diamond cubic Si in Fd-3m by HSE06@PBE => computed energy band gap 1.13 eV; vs measured: band gap = 1.12 eV (cubic, 298 K)
ordered Cd0.5Zn0.5Cl2 in P2/m, free-standing 2D crystal, thickness 1 layer by PBE0@PBE => computed energy band gap 6.22 eV
In3PAsSb in Imm2 by hybrid DFT (HSE06) => computed energy band gap 0.44 eV
BiInSe2Te in R3m, free-standing 2D crystal, thickness 1 layer by HSE06@PBE => computed energy band gap 1.37 eV
CuGaI2Br2 in C2/m by vdW-DF-cx => computed energy band gap 0.00 eV
BiSeCl in Pnma, (010) face, film 6.2 angstroms in thickness by HSE06@PBE => computed energy band gap 2.19 eV
Al3PAs2 in Cc, (010) face, film 11.9 angstroms in thickness by revPBE => computed energy band gap 1.04 eV
CaAg in Cmcm, (010) surface, 5.7 Å film by DFT-LDA => computed energy band gap 0.00 eV
ScInGa2N4 in P2/m by DFT (PBEsol) => computed energy band gap 0.76 eV
PtAu3 in C2/m, (010) face, film 8.5 angstroms in thickness by RPBE => computed energy band gap 0.00 eV
ordered LiTa0.5Nb0.5O3 in R-3, (11-20) face, film 5.2 angstroms in thickness by DFT (PBE) (remark: doubtful: the cells may differ in a second way, such as a distortion that only some of them made, so their differences needn't come from the stated change) => computed energy band gap 3.62 eV
GeBiSbTeSe3, free-standing 2D crystal by PW91 => computed energy band gap 0.93 eV
LaYO3 in C2/m by vdW-DF-C09 => computed energy band gap 3.76 eV
SnSi2O6 in C2/c by DFT (PBEsol) => computed energy band gap 2.95 eV
ordered In0.5Al0.25Ga0.25As0.75Sb0.25 in Pm by B3PW91 (remark: doubtful: the step to a band edge, which was taken from another method's bands, may not hold here) => computed energy band gap 0.00 eV
GaAl2SbAs2 in F222 by HSE06@PBE => computed energy band gap 1.39 eV
zinc-blende ZnS in F-43m, (110) face, film 9.5 angstroms in thickness by PBE0@PBE => computed energy band gap 4.29 eV; vs measured: ZnS (sphalerite, F-43m): band gap = 3.8 eV (p-type)
Mg2Zn2H5F3 in Cm by r2SCANh => computed energy band gap 3.67 eV
GaAl3N3P in P3m1, (11-20) face, film 6.6 angstroms in thickness by DFT (PBE) => computed energy band gap 1.49 eV
cubic perovskite BaSnO3 by PBE0 => computed energy band gap 2.69 eV; vs measured: band gap = 3.0 eV
ordered Hf0.5Zr0.5O2 in Pmmn, (010) face, film 5.4 angstroms in thickness by HSE06@PBE => computed energy band gap 4.39 eV
ordered Hf0.5Zr0.5Se0.5S2.5 in Pm, free-standing 2D crystal, thickness 1 layer by HSE06@PBE (remark: doubtful: the step to a band edge, which was taken from another method's bands, may not hold here) => computed energy band gap 1.86 eV
InGa2PAs2 in Imm2, (100) surface, 4.1 Å film by GLLB-SC => computed energy band gap 2.84 eV
MgZnHgTe3 in Imm2 by r2SCAN+D3(BJ) => computed energy band gap 1.18 eV